Calculated properties

system of two uncharged Ge atoms in free space, head-on impact, CM-frame energies, lowest electronic state obtained by scalar-relativistic r2SCAN (remark: not checked against measurements) -> distance of closest approach (at 1 eV) 1.728 Å, distance of closest approach (at 3 eV) 1.639 Å, distance of closest approach (at 10 eV) 1.467 Å, distance of closest approach (at 30 eV) 1.255 Å, distance of closest approach (at 100 eV) 1.004 Å, distance of closest approach (at 300 eV) 0.798 Å
an isolated pair of neutral Mo and Pb atoms, lowest electronic state found, head-on collision, by centre-of-mass energy by scalar-relativistic CCSD(T) (remark: not checked against measurements) -> distance of closest approach (at 300 eV) 0.995 Å, distance of closest approach (at 1000 eV) 0.746 Å, distance of closest approach (at 3000 eV) 0.545 Å
isolated neutral C–Y atom pair, head-on impact, CM-frame energies, lowest electronic state obtained by scalar-relativistic Hartree-Fock (remark: not checked against measurements) -> distance of closest approach (at 3 eV) 1.480 Å, distance of closest approach (at 10 eV) 1.271 Å, distance of closest approach (at 30 eV) 1.058 Å, distance of closest approach (at 100 eV) 0.823 Å, distance of closest approach (at 300 eV) 0.605 Å, distance of closest approach (at 1000 eV) 0.396 Å
isolated neutral Si–Ar atom pair, head-on impact, CM-frame energies, lowest electronic state obtained by scalar-relativistic ωB97M-V (remark: not checked against measurements) -> distance of closest approach (at 1 eV) 2.105 Å, distance of closest approach (at 3 eV) 1.816 Å, distance of closest approach (at 10 eV) 1.506 Å, distance of closest approach (at 30 eV) 1.239 Å, distance of closest approach (at 100 eV) 0.942 Å, distance of closest approach (at 300 eV) 0.651 Å